Compound	Symmetry	Case	observed	Theory	Remark	Result
trigonal V2W(10-10) slab	P-3m1, #164	14.7 Å film	-	v2-sregTM	-	density of electronic states g(E) within roughly 0.2 eV on either side of the Fermi level 1.282 states/eV per atom
monoclinic CoMnS3(010) slab	P21/m, #11	8.2 Å film	-	HSE06 hybrid DFT	-	density of electronic states g(E) within roughly 0.2 eV on either side of the Fermi level 0.155 states/eV per atom; degree of spin polarisation around E_F 99.92 %; maximum site-projected spin moment 3.339 μB
orthorhombic Zr5In(100) slab	Cmmm, #65	4.4 Å film	-	HSE06 hybrid DFT	-	density of electronic states g(E) within roughly 0.2 eV on either side of the Fermi level 0.951 states/eV per atom
tetragonal FeCoNi	P4/mmm, #123	-	FeCoNi (Fm-3m): shear modulus = 60 GPa (polycrystal); FeCoNi (fcc, Fm-3m): Young's modulus = 162.3 GPa (tensile test)	DFT (PBEsol)	-	density of electronic states g(E) within roughly 0.2 eV on either side of the Fermi level 1.069 states/eV per atom; degree of spin polarisation around E_F -45.87 %; arithmetic mean of the Voigt and Reuss shear moduli 99.31 GPa; VRH Young's modulus 257.1 GPa; elastic constant C11 385.8 GPa; elastic constant C12 62.67 GPa
TaPt2Se3Te3	Cm	(010) surface, 5.8 Å film	-	SOGGA	-	density of electronic states g(E) within roughly 0.2 eV on either side of the Fermi level 0.516 states/eV per atom
CaMgAu2	-	(10-10)-cut slab, about 9 Å thick (on the ordered crystal's own axes), with Cu for the outermost Au	-	HSE06 hybrid DFT	-	density of electronic states g(E) within roughly 0.2 eV on either side of the Fermi level 0.365 states/eV per atom
tetragonal FeBi2(101) slab	I4/mcm, #140	6.5 Å film	-	DFT (PBEsol)	-	density of electronic states g(E) within roughly 0.2 eV on either side of the Fermi level 1.023 states/eV per atom; degree of spin polarisation around E_F -35.88 %
tetragonal La2Y4Sn3O2(101) slab	I4/mmm, #139	9.1 Å film	-	vdW-DF2	-	density of electronic states g(E) within roughly 0.2 eV on either side of the Fermi level 0.699 states/eV per atom
orthorhombic Co3Al2B2	Cmmm, #65	-	-	BEEF-vdW	-	density of electronic states g(E) within roughly 0.2 eV on either side of the Fermi level 0.640 states/eV per atom
tetragonal UFe4Sn2(100) slab	P42/mnm, #136	10.6 Å film	-	DFT (PBEsol)	doubtful	density of electronic states g(E) within roughly 0.2 eV on either side of the Fermi level 0.977 states/eV per atom; degree of spin polarisation around E_F -16.70 %; maximum site-projected spin moment 2.493 μB
rhombohedral ScPt4Al3	R-3m, #166	-	-	r2SCAN meta-GGA	-	density of electronic states g(E) within roughly 0.2 eV on either side of the Fermi level 0.273 states/eV per atom
tetragonal AuZn2Ga(110) slab	P4/mmm, #123	9.8 Å film	-	HSE06 hybrid DFT	-	density of electronic states g(E) within roughly 0.2 eV on either side of the Fermi level 0.207 states/eV per atom
monoclinic Au6Ag2Zn3(100) slab	C2/m, #12	9.2 Å film	-	vdW-DF2	doubtful	density of electronic states g(E) within roughly 0.2 eV on either side of the Fermi level 0.345 states/eV per atom
tetragonal CaNiRuGe2	I-4m2, #119	-	-	DFT (PBEsol)	-	density of electronic states g(E) within roughly 0.2 eV on either side of the Fermi level 0.380 states/eV per atom; arithmetic mean of the Voigt and Reuss shear moduli 61.60 GPa; VRH Young's modulus 155.9 GPa; elastic constant C11 187.3 GPa; elastic constant C12 81.59 GPa; elastic constant C13 73.62 GPa
monoclinic AuCuNi3Sn2(010) slab	Cm, #8	9.8 Å film	-	N12	-	density of electronic states g(E) within roughly 0.2 eV on either side of the Fermi level 0.640 states/eV per atom
tetragonal AgCuAl3	I4mm, #107	-	-	r2SCAN+D4	-	density of electronic states g(E) within roughly 0.2 eV on either side of the Fermi level 0.319 states/eV per atom
tetragonal MnFe2Pt2Ni	P4/mmm, #123	-	-	r2SCAN meta-GGA	not the ground state	density of electronic states g(E) within roughly 0.2 eV on either side of the Fermi level 0.649 states/eV per atom; degree of spin polarisation around E_F -51.43 %; maximum site-projected spin moment 3.880 μB
monoclinic BaPtAuBi2(010) slab	P21/m, #11	9.8 Å film	-	DFT (PBEsol)	-	density of electronic states g(E) within roughly 0.2 eV on either side of the Fermi level 0.444 states/eV per atom
Au2Ga5	C2/c	(001) surface, 7.4 Å film	-	HSE06 hybrid DFT	-	density of electronic states g(E) within roughly 0.2 eV on either side of the Fermi level 0.327 states/eV per atom
tetragonal CuSn4(100) slab	P4/nbm, #125	9.4 Å film	-	HSE06 hybrid DFT	-	density of electronic states g(E) within roughly 0.2 eV on either side of the Fermi level 0.400 states/eV per atom
tetragonal RuPtNi2	I-4m2, #119	-	-	DFT (PBEsol)	-	density of electronic states g(E) within roughly 0.2 eV on either side of the Fermi level 1.329 states/eV per atom; average electron speed at the Fermi level 2.614 10⁵ m/s; arithmetic mean of the Voigt and Reuss shear moduli 122.8 GPa; VRH Young's modulus 321.3 GPa; elastic constant C11 375.3 GPa; elastic constant C12 235.6 GPa
monoclinic Sc2NO(001) slab	C2/c, #15	6.7 Å film	-	r2SCAN meta-GGA	-	density of electronic states g(E) within roughly 0.2 eV on either side of the Fermi level 0.315 states/eV per atom
tetragonal Pd3CuIn2(110) slab	P4/mmm, #123	4.6 Å film	-	HSE12s	-	density of electronic states g(E) within roughly 0.2 eV on either side of the Fermi level 0.391 states/eV per atom
monoclinic Zr2CoGa(010) slab	P21/m, #11	3.7 Å film	-	DFT (PBEsol)	-	density of electronic states g(E) within roughly 0.2 eV on either side of the Fermi level 1.029 states/eV per atom